Simulation summary

Q: What does Boltzmann equation in PET-MAD, on a structure that the potential relaxed and DFT didn't give for MgSe (magnesium selenide) in P63/mmc (temperature: 300)?
A: The κC/(κP + κC) at 300 K (phonon BTE, ML potential) is 2.90 %, the fractional four-phonon scattering rate Γ4/Γ_tot of heat-carrying phonons at 300 K from the Boltzmann transport equation (BTE) using an ML interatomic potential is 8.6 %, the MLIP-BTE mean free path Λ50 at 50% thermal conductivity accumulation at 300 K is 12.9 nm, the a-axis lattice thermal conductivity at 300 K (BTE, machine-learned potential) is 4.85 W m-1 K-1, the κph,b (300 K, MLIP + BTE) is 4.85 W m-1 K-1 and the c-axis lattice thermal conductivity at 300 K from the Boltzmann transport equation with a machine-learned potential is 6.75 W m-1 K-1.

Q: What does DFT-r2SCAN give for NiSe4Y5 in I4/m (remark: the magnetic order is undecided)?
A: The net magnetic moment μ is 0.08 μB per atom.

Q: What does r2SCANh give for AlIr4Li5Sc4Sn5Zr in I-4?
A: The E_form is -0.79 eV per atom.

Q: What does DFT-r2SCAN give for Ca2OBr2 in Ibam?
A: The net magnetic moment μ is 0.00 μB per atom.

Q: What does DFT-r2SCAN give for Li7CN2 in P4/mmm?
A: The density ρ is 0.87 g/cm3, the energy above the convex hull of competing phases is 149 meV/atom, the cohesive energy of the solid is 3.06 eV per atom and the N(EF) is 0.16 per eV per atom.

Q: What does r2SCAN with independent particles and HSE06's gap give for Cu2S4SiSn in P3121 (gap: HSE06, wavelength: 589, thickness: 500)?
A: The spread of the absorption onset energy E_onset between polarisations is 0.03 eV, the absorption coefficient at 589 nm is 0.00 per μm, the photovoltaic efficiency limit for an absorber thickness of 500 nm is 7.2 % and the high-frequency dielectric constant ε∞ in the independent-particle approximation is 7.38.

Task: estimate the r2SCAN+rVV10 result for Ge2O6Te in P-31m.
Answer: density ρ 6.25 g/cm3, energy above the convex hull of competing phases 105 meV/atom and cohesive energy of the solid 4.59 eV per atom

Task: estimate the DFT-HSE06 result for B6NaSi in Cmcm.
Answer: calculated band gap Eg 2.92 eV

Task: estimate the Meep, on r2SCAN with the gap of HSE06 result for Ba3FGaHN3 in Cc.
Answer: extinction ratio of the wire grid at 193 nm 34.3 dB and WGP transmission T (λ = 193 nm) 30 %

Task: estimate the r2SCAN+rVV10 result for Zr2Se3S3 in Pm.
Answer: atomic volume 22.9 Å3/atom

Q: What does DFT-r2SCAN give for S3TiZr in C2/m?
A: The calculated band gap Eg is 0.00 eV.

Task: estimate the r2SCAN+U result for O8SnTi3 in P-4m2.
Answer: E_form -2.93 eV per atom

Task: estimate the DFT-r2SCAN result for the (001) surface plane of BaBr3Cl11W6 in P21.
Answer: surface energy 0.11 J m-2

Task: estimate the r2SCAN+rVV10 result for the (11-20) surface plane of Sc2Te6Zr3 in P-31m.
Answer: surface energy 0.79 J m-2

Task: estimate the r2SCAN+rVV10 result for Hg4Se3S in Pmn21 (remark: only rough, in a semimetal).
Answer: intermediate principal plasma energy normalized to the largest 0.95

Q: What does DFT-r2SCAN give for the (110) surface plane of ErNiSi2Zn in P4/nmm (spin-unpolarized)?
A: The work function is 4.17 eV.